Calculations on Mg on Hf's site next to N on O's site in monoclinic HfO2 in P21/c (charge +2, spin 1/2, on the O site with 3 Hf at a mean 2.08 Å, about C1 symmetry, nucleus: O with 1 N at 1.31 Å and 2 Hf at 2.15 to 2.44 Å, 1.31 Å from the atom with the most spin) with DD-PBE0 on HSE06 geometries yield an a_iso(¹⁷O) of -20.1 MHz, an electron–nuclear dipolar coupling constant T for ¹⁷O (A∥ = A_iso + 2T) of -36.6 MHz, an eQV_zz/h at the ¹⁷O nucleus of -11.5 MHz and a ∫(ρ↑ − ρ↓) dV over the atom's Voronoi cell of 0.205 electrons.

With DD-PBE0 on HSE06 geometries, we obtain for the oxygen vacancy adjacent to a nitrogen atom occupying an oxygen lattice site in hafnon (HfSiO4) (charge +2, spin 1/2, about Cs symmetry, nucleus: O with 1 Si at 1.63 Å and 2 Hf at 2.12 to 2.30 Å, 2.71 Å from the atom with the most spin, mean of 2 alike) an a_iso(¹⁷O) of -12.8 MHz, an electron–nuclear dipolar coupling constant T for ¹⁷O (A∥ = A_iso + 2T) of -5.17 MHz and a ∫(ρ↑ − ρ↓) dV over the atom's Voronoi cell of 0.029 electrons.

With HSE06, we obtain for interstitial O next to interstitial O in α-quartz SiO2 in P3221 (charge 0, spin 1, about C1 symmetry, nucleus: O with 2 Si at 1.62 to 1.63 Å, 3.48 Å from the atom with the most spin) an a_iso(¹⁷O) of -1.97 MHz, an electron–nuclear dipolar coupling constant T for ¹⁷O (A∥ = A_iso + 2T) of -1.39 MHz, an eQV_zz/h at the ¹⁷O nucleus of -5.82 MHz, an EFG asymmetry parameter η of 0.23, a ∫(ρ↑ − ρ↓) dV over the atom's Voronoi cell of 0.013 electrons and an atomic s spin population ρs (PAW sphere) of 0.001 electrons.

With PBEsol on HSE06 geometries, we obtain for a nitrogen atom occupying an oxygen lattice site in Ga1 In1 O4 Zn1 in No. 10 (Ga and Zn ordered in rows, charge +1, spin 1, on the O site with 2 Ga and 2 Zn at a mean 1.99 Å, about Cs symmetry, nucleus: O with 1 Zn at 1.97 Å and 3 In at 2.17 to 2.18 Å, 2.84 Å from the atom with the most spin, mean of 2 alike) (remark: this charge is never the stable one) an a_iso(¹⁷O) of -7.51 MHz, an electron–nuclear dipolar coupling constant T for ¹⁷O (A∥ = A_iso + 2T) of -7.65 MHz, an eQV_zz/h at the ¹⁷O nucleus of -1.43 MHz and a ∫(ρ↑ − ρ↓) dV over the atom's Voronoi cell of 0.097 electrons.

Calculations on C on O's site in monoclinic ZrO2 in P21/c (charge +3, spin 1/2, on the O site with 3 Zr at a mean 2.09 Å, about C1 symmetry, nucleus: O with 4 Zr at 2.14 to 2.32 Å, 2.56 Å from the atom with the most spin) with PBEsol on HSE06 geometries yield an a_iso(¹⁷O) of -9.15 MHz, an electron–nuclear dipolar coupling constant T for ¹⁷O (A∥ = A_iso + 2T) of -2.85 MHz, an eQV_zz/h at the ¹⁷O nucleus of -0.92 MHz and a ∫(ρ↑ − ρ↓) dV over the atom's Voronoi cell of 0.023 electrons.

Calculations on F on O's site in α-quartz GeO2 in P3121 (charge 0, spin 1/2, about C1 symmetry, nucleus: O with 2 Ge at 1.74 to 1.78 Å, 1.78 Å from the atom with the most spin) with r²SCAN on HSE06 geometries (remark: this charge is never the stable one; in a test radical the isotropic part was over 25% off the all-electron value) yield an a_iso(¹⁷O) of -62.4 MHz and an electron–nuclear dipolar coupling constant T for ¹⁷O (A∥ = A_iso + 2T) of -19.9 MHz.

Calculations on a chromium atom occupying an indium lattice site in c-In2O3 (charge 0, spin 3/2, on the In site with 6 O at a mean 2.18 Å, about S6 symmetry, nucleus: O with 4 In at 2.13 to 2.22 Å, 4.09 Å from the atom with the most spin, mean of 6 alike) with HSE06 yield an a_iso(¹⁷O) of -0.84 MHz, an electron–nuclear dipolar coupling constant T for ¹⁷O (A∥ = A_iso + 2T) of -0.20 MHz, an eQV_zz/h at the ¹⁷O nucleus of 1.38 MHz, an EFG asymmetry parameter η of 0.71, a ∫(ρ↑ − ρ↓) dV over the atom's Voronoi cell of 0.003 electrons and a p-orbital spin population in the atom's PAW sphere of 0.002 electrons.

With DD-PBE0 on HSE06 geometries, we obtain for an iron atom occupying a titanium lattice site in anatase TiO2 in No. 141 (charge 0, spin 2, about D2d symmetry, nucleus: O with 3 Ti at 1.93 to 1.98 Å, 3.85 Å from the atom with the most spin, mean of 8 alike) an a_iso(¹⁷O) of -0.12 MHz, an electron–nuclear dipolar coupling constant T for ¹⁷O (A∥ = A_iso + 2T) of -0.23 MHz, an eQV_zz/h at the ¹⁷O nucleus of -1.20 MHz and a ∫(ρ↑ − ρ↓) dV over the atom's Voronoi cell of 0.002 electrons.